Cu2AsSe2S (Cmc2_1); PET-OMat-S (machine-learned potential); lowest optical phonon at the zone centre (negative if imaginary): 55.63 cm⁻¹
Ta6WMo (I4/mmm); DFT-PBEsol; lowest optical phonon at the zone centre (negative if imaginary): 103.5 cm⁻¹
Ni2CoFe2Mn (P4/mmm); DFT-PBEsol; lowest optical phonon at the zone centre (negative if imaginary): 112.2 cm⁻¹
Zn2AuBaSi (I4mm); DFT-PBEsol; lowest optical phonon at the zone centre (negative if imaginary): 80.62 cm⁻¹
VAgF6 (C2/m); DFT-PBEsol; lowest optical phonon at the zone centre (negative if imaginary): -35.04 cm⁻¹
AlCuNi2 (I-4m2); EAM (force field); lowest optical phonon at the zone centre (negative if imaginary): 169.5 cm⁻¹
Al3Au2IrZrHf2 (Amm2); MACE-MPA-0 (machine-learned potential); lowest optical phonon at the zone centre (negative if imaginary): 84.76 cm⁻¹
ZnNiIrSr (R3m); SevenNet-0 (machine-learned potential); lowest optical phonon at the zone centre (negative if imaginary): 72.69 cm⁻¹
Bi2CoHf4 (I4/mcm); DFT-PBEsol; lowest optical phonon at the zone centre (negative if imaginary): 68.00 cm⁻¹
Pd2LaMg (R-3m); SevenNet-0 (machine-learned potential); lowest optical phonon at the zone centre (negative if imaginary): 76.56 cm⁻¹
VTlCs2Se4 (I-42m); DFT-PBEsol; lowest optical phonon at the zone centre (negative if imaginary): 31.54 cm⁻¹
AsSeCl (C2/m); PBEsol+D3; lowest optical phonon at the zone centre (negative if imaginary): 69.61 cm⁻¹